YCu3(OH)6Cl3 (P-3m1); r2SCAN meta-GGA; electron density of states mass: 10 m_e; effective density of conduction states at 300 K: 8.1e+20 per cm³; distance to the next conduction band of its spin: 0.07 eV; hole density of states mass: 21 m_e; effective density of valence states at 300 K: 2.5e+21 per cm³; distance to the next valence band of its spin: 0.00 eV